Computed values

| crystal | space group | theory | transverse speed of sound in a polycrystal [km/s] | elastic Debye temperature [K] |
|---|---|---|---|---|
| ZnNb5 | Cmmm, No. 65 | HSE03 | 2.411 | 312.9 |